Calculated properties

Crystal; Space group; System; Method; Remark; Result
Mn-Pt compound MnPt5; Cmmm; -; vdW-DF; -; "D(E) averaged from about 0.2 eV below to about 0.2 eV above EF 1.001 states/eV per atom; spin polarization near the Fermi level 16.99 %; maximum site-projected spin moment 3.912 Bohr magnetons"
tungsten indium oxide WInO4; Cmmm; (001)-plane biaxial strain: +3%; DFT-LDA; -; "D(E) averaged from about 0.2 eV below to about 0.2 eV above EF 0.234 states/eV per atom; total energy per atom referenced to zero strain 20.42 meV atom⁻¹; average in-plane stress (tensile positive) 9.417 GPa"
MgCu2-type Al2Ca; -; -; HSE12s; -; D(E) averaged from about 0.2 eV below to about 0.2 eV above EF 0.420 states/eV per atom
SrZnGa; P63/mmc; -; HSE06 hybrid DFT; doubtful: it relaxed to a cell whose proportions differ from the given one's by over 8%; "D(E) averaged from about 0.2 eV below to about 0.2 eV above EF 0.529 states/eV per atom; GH 28.97 GPa; Hill-averaged Young's modulus 69.43 GPa; C11 98.82 GPa; C12 18.20 GPa; C13 24.97 GPa"
La2Pt; I4/mcm; on the lattice of La2Ni; r2SCAN+rVV10; -; D(E) averaged from about 0.2 eV below to about 0.2 eV above EF 0.987 states/eV per atom
Pt-Cu compound PtCu3; Pm-3m; +3% [110] uniaxial strain; WC; -; "D(E) averaged from about 0.2 eV below to about 0.2 eV above EF 0.465 states/eV per atom; mean Fermi velocity ⟨vF⟩ 5.709 10⁵ m/s"
Ga2TeS; R3m; -; OFR2; -; "D(E) averaged from about 0.2 eV below to about 0.2 eV above EF 0.237 states/eV per atom; mean Fermi velocity ⟨vF⟩ 7.160 10⁵ m/s"
titanium molybdenum silicide TiMoSi2; Pmm2; -; DFT (PBEsol); -; "D(E) averaged from about 0.2 eV below to about 0.2 eV above EF 0.456 states/eV per atom; mean Fermi velocity ⟨vF⟩ 5.242 10⁵ m/s; GH 81.33 GPa; Hill-averaged Young's modulus 211.5 GPa; Drude ħω_p (rms average over x, y and z) 5.348 eV; orientationally averaged ρλ figure of merit 10.79 10⁻¹⁶ Ω m²"
AlB3As4; R3m; under 20 GPa pressure; HSE06 hybrid DFT; -; D(E) averaged from about 0.2 eV below to about 0.2 eV above EF 0.071 states/eV per atom
Ag-Cu compound Ag5Cu3; P4/mmm; +1.5% [110] uniaxial strain; DFT (PBEsol); -; "D(E) averaged from about 0.2 eV below to about 0.2 eV above EF 0.279 states/eV per atom; total energy per atom referenced to zero strain 0.665 meV atom⁻¹; σ (uniaxial, tension positive) 0.855 GPa"
D022 Al3V; -; (110)-plane biaxial strain: +0.5%; DFT (PBEsol); -; "D(E) averaged from about 0.2 eV below to about 0.2 eV above EF 0.253 states/eV per atom; mean Fermi velocity ⟨vF⟩ 2.005 10⁵ m/s; total energy per atom referenced to zero strain 0.743 meV atom⁻¹; average in-plane stress (tensile positive) 1.624 GPa"
W-Mo-Pt-Al compound WMoPt2Al4; Pmmm; -; AM05; -; D(E) averaged from about 0.2 eV below to about 0.2 eV above EF 0.704 states/eV per atom
calcium scandium selenide CaScSe2; R-3m; -; HSE06 hybrid DFT; -; "D(E) averaged from about 0.2 eV below to about 0.2 eV above EF 0.388 states/eV per atom; mean Fermi velocity ⟨vF⟩ 5.685 10⁵ m/s"
W-Cu compound W2Cu; Fmmm; lattice fixed to that of W2Ag; r2SCAN meta-GGA; -; "D(E) averaged from about 0.2 eV below to about 0.2 eV above EF 0.683 states/eV per atom; mean Fermi velocity ⟨vF⟩ 4.789 10⁵ m/s"
La2SbO2; I4/mmm; -; PBEsol+SOC; -; D(E) averaged from about 0.2 eV below to about 0.2 eV above EF 0.175 states/eV per atom
vanadium molybdenum nitride V3MoN4; P-6m2; -; HISS+SOC; -; D(E) averaged from about 0.2 eV below to about 0.2 eV above EF 0.174 states/eV per atom
Zn-Au-Sn compound ZnAu2Sn; Fm-3m; -; WC; -; "D(E) averaged from about 0.2 eV below to about 0.2 eV above EF 0.401 states/eV per atom; mean Fermi velocity ⟨vF⟩ 11.27 10⁵ m/s"
TaVNi6; Cmmm; -; BEEF-vdW; -; D(E) averaged from about 0.2 eV below to about 0.2 eV above EF 0.587 states/eV per atom
Sc-Au compound ScAu5; P4/mmm; -; vdW-DF; doubtful: it relaxed to a cell whose proportions differ from the given one's by over 8%; D(E) averaged from about 0.2 eV below to about 0.2 eV above EF 0.414 states/eV per atom
Hf-Au-Al compound HfAuAl; P6_3/mmc; -; WC; -; D(E) averaged from about 0.2 eV below to about 0.2 eV above EF 0.735 states/eV per atom
barium ruthenium oxide BaRu2O6; P-31m; -; MGGAC; -; D(E) averaged from about 0.2 eV below to about 0.2 eV above EF 0.616 states/eV per atom
SrPbAs; Cmcm; -; r2SCAN meta-GGA; -; D(E) averaged from about 0.2 eV below to about 0.2 eV above EF 0.322 states/eV per atom
copper silicide Cu2Si; Immm; -; vdW-DF-cx; -; "D(E) averaged from about 0.2 eV below to about 0.2 eV above EF 0.264 states/eV per atom; mean Fermi velocity ⟨vF⟩ 8.799 10⁵ m/s; energy relative to the P-62m phase -1.85 meV atom⁻¹"
Ca-In-Bi compound CaIn4Bi2; C2/m; -; r2SCAN meta-GGA; -; "D(E) averaged from about 0.2 eV below to about 0.2 eV above EF 0.468 states/eV per atom; GH 12.01 GPa; Hill-averaged Young's modulus 32.35 GPa; νH 0.347; longitudinal sound velocity vl (polycrystalline) 2.594 km/s; S-wave velocity of the polycrystalline material 1.257 km/s"
barium silver arsenide BaAg2As2; I4/mmm; -; HSE06 hybrid DFT; -; D(E) averaged from about 0.2 eV below to about 0.2 eV above EF 0.238 states/eV per atom
Ag-Cu-Sn compound Ag2CuSn; P4/mmm; lattice fixed to that of Pd2CuSn; DFT (PBEsol); -; "D(E) averaged from about 0.2 eV below to about 0.2 eV above EF 0.262 states/eV per atom; mean Fermi velocity ⟨vF⟩ 11.63 10⁵ m/s; Drude ħω_p (rms average over x, y and z) 8.307 eV; intraband plasma frequency ωp (E ∥ ab) 8.236 eV; ħω_p,c 8.446 eV; orientationally averaged ρλ figure of merit 8.823 10⁻¹⁶ Ω m²"
Hf-Ni-Pt compound Hf6NiPt; Pm-3; -; r2SCAN meta-GGA; -; D(E) averaged from about 0.2 eV below to about 0.2 eV above EF 1.085 states/eV per atom
Cu-Zn-Al compound Cu4Zn3Al; I4/mmm; -; r2SCAN meta-GGA; -; D(E) averaged from about 0.2 eV below to about 0.2 eV above EF 0.204 states/eV per atom
ErSeF; P4/nmm; on the lattice of ErSF; r2SCAN meta-GGA; -; "D(E) averaged from about 0.2 eV below to about 0.2 eV above EF 1.714 states/eV per atom; spin polarization near the Fermi level -89.33 %; maximum site-projected spin moment 2.802 Bohr magnetons"
face-centered cubic Zn; -; -; HSE03; -; "D(E) averaged from about 0.2 eV below to about 0.2 eV above EF 0.298 states/eV per atom; mean Fermi velocity ⟨vF⟩ 15.16 10⁵ m/s"
CGe5; P3m1; -; HSE06 hybrid DFT; doubtful: the k-mesh, or the interpolation on it, may be too coarse; D(E) averaged from about 0.2 eV below to about 0.2 eV above EF 0.071 states/eV per atom
Nb-Au compound NbAu2; I4/mmm; -; vdW-DF3-opt1; -; "D(E) averaged from about 0.2 eV below to about 0.2 eV above EF 0.740 states/eV per atom; mean Fermi velocity ⟨vF⟩ 3.439 10⁵ m/s"